First-principles data

C14H21NO (P21, no. 4) by r2SCAN+rVV10 -> electron mass (along b) 33 m_e, electron mass (at 15° from a) 49 m_e
AsCl6Fr (C2/c, no. 15) by r2SCAN+rVV10 -> electron mass (at 5° from the normal to the bc plane) 1.1 m_e, electron mass (along b) 2.4 m_e, electron mass (at 5° from c) 3.5 m_e
Na2S6Sr3Th (C2/m, no. 12) by r2SCAN+rVV10 -> electron mass (at 2° from [101]) 0.44 m_e, electron mass (along b) 0.46 m_e, electron mass (at 2° from [10−1]) 1.2 m_e
C8H14 (P21/c, no. 14) by r2SCAN+rVV10 -> electron mass (at 15° from a) 1.6 m_e, electron mass (along b) 1.9 m_e, electron mass (at 15° from the normal to the ab plane) 13 m_e
Bi2F8Pb (C2/m, no. 12) by DFT-r2SCAN -> electron mass (at 18° from [10−1]) 0.77 m_e, electron mass (at 10° from [101]) 1.4 m_e, electron mass (along b) 5.7 m_e
BaO2PU (Cmcm, no. 63) by DFT-r2SCAN -> electron mass (along a) 0.97 m_e, electron mass (along c) 1.2 m_e, electron mass (along b) 43 m_e
MgNa6S4 (P63mc, no. 186) by DFT-r2SCAN -> electron mass (in the ab plane) 0.31 m_e, electron mass (along c) 0.34 m_e
C14H10BrN3O3S (P-1, no. 2) by r2SCAN+rVV10 -> electron mass (at 13° from [1−10]) 2.6 m_e, electron mass (at 27° from the normal to the bc plane) 8.8 m_e, electron mass (at 2° from c) 37 m_e
NaSnO(AsO4) (C2/c) by DFT-r2SCAN -> electron mass (at 10° from the normal to the ab plane) 0.36 m_e, electron mass (along b) 0.39 m_e, electron mass (at 10° from a) 0.42 m_e
NiO6PuZn (C2/c, no. 15) by r2SCAN+U -> electron mass (at 21° from [101]) 7.7 m_e, electron mass (along b) 7.8 m_e, electron mass (at 9° from [10−1]) 43 m_e
CeCs2Li2Se4 (C2/m, no. 12) by r2SCAN+rVV10 -> electron mass (along b) 20 m_e
C6H17Ag2N3O5S2 (P21, no. 4) by r2SCAN+rVV10 -> electron mass (along b) 0.42 m_e, electron mass (along a) 22 m_e
TlAlF4 (thallium tetrafluoroaluminate) (C2/c, no. 15) by DFT-r2SCAN -> electron mass (along b) 0.52 m_e, electron mass (along c) 0.69 m_e, electron mass (normal to the bc plane) 6.6 m_e
melilite-type Be2Ho2O7Si by DFT-r2SCAN -> electron mass (in the ab plane) 0.58 m_e, electron mass (along c) 0.68 m_e
Cl2PtTe (P-1, no. 2) by r2SCAN+rVV10 -> electron mass (at 24° from [11−1]) 0.30 m_e, electron mass (at 27° from [1−10]) 0.94 m_e, electron mass (at 11° from c) 2.1 m_e
CaCl2CuO2Sr (I4mm, no. 107) by DFT-r2SCAN -> electron mass (in the ab plane) 0.80 m_e
PdSe3Si (C2/m, no. 12) by r2SCAN+rVV10 -> electron mass (along b) 0.32 m_e, electron mass (at 5° from the normal to the ab plane) 0.33 m_e, electron mass (at 5° from a) 1.5 m_e
Ba2K4P4Sn (Cc, no. 9) by r2SCAN+rVV10 -> electron mass (at 7° from the normal to the bc plane) 0.28 m_e, electron mass (along b) 0.30 m_e, electron mass (at 7° from c) 0.44 m_e
BeCdS2 (Pmc21, no. 26) by DFT-r2SCAN -> electron mass (along b) 0.26 m_e, electron mass (along c) 0.26 m_e, electron mass (along a) 0.30 m_e
C7H11NNiO8 (P-1) by r2SCAN+U+rVV10 -> electron mass (at 9° from a) 1.6 m_e, electron mass (at 10° from the normal to the ac plane) 7.3 m_e, electron mass (at 6° from c) 46 m_e
FSe2 (P1, no. 1) by r2SCAN+rVV10 -> electron mass (at 7° from [011]) 0.25 m_e, electron mass (at 13° from the normal to the bc plane) 1.4 m_e, electron mass (at 12° from [11−1]) 5.7 m_e
As2H2KO8Sc (C2/c, no. 15) by DFT-r2SCAN -> electron mass (at 4° from [101]) 0.50 m_e, electron mass (along b) 0.65 m_e, electron mass (at 10° from [10−1]) 0.67 m_e
AgCdCl5Cs2 (Cmc21, no. 36) by r2SCAN+rVV10 -> electron mass (along a) 0.42 m_e, electron mass (along b) 0.50 m_e, electron mass (along c) 0.54 m_e
BrLi3S3Te (R3m, no. 160) by DFT-r2SCAN -> electron mass (in the ab plane) 0.44 m_e, electron mass (along c) 0.65 m_e
BiFS (P3m1, no. 156) by r2SCAN+rVV10 -> electron mass (in the ab plane) 0.44 m_e, electron mass (along c) 0.42 m_e
Se4TeZr (P2/m, no. 10) by r2SCAN+rVV10 -> electron mass (along b) 0.27 m_e, electron mass (at 9° from c) 0.37 m_e, electron mass (at 9° from the normal to the bc plane) 1.4 m_e
AgCl2K5O2 (Cmmm, no. 65) by r2SCAN+rVV10 -> electron mass (along a) 0.40 m_e, electron mass (along c) 0.69 m_e, electron mass (along b) 0.84 m_e
MnNaO8Se2 (C2/m, no. 12) by DFT-r2SCAN -> electron mass (along b) 4.3 m_e, electron mass (along a) 16 m_e
KS2F9 (P-1) by r2SCAN+rVV10 -> electron mass (at 19° from b) 15 m_e, electron mass (at 20° from the normal to the bc plane) 43 m_e
Tl3YPu2Te6 (C2/m) by r2SCAN+rVV10 -> electron mass (along a) 6.3 m_e, electron mass (normal to the ab plane) 22 m_e, electron mass (along b) 24 m_e
BrGaTe (Cmc21, no. 36) by r2SCAN+rVV10 -> electron mass (along a) 0.23 m_e, electron mass (along c) 0.56 m_e, electron mass (along b) 2.6 m_e
CaP3 (calcium triphosphide) (C2/m, no. 12) by DFT-r2SCAN -> electron mass (along b) 0.21 m_e, electron mass (at 4° from the normal to the ab plane) 0.51 m_e, electron mass (at 4° from a) 1.2 m_e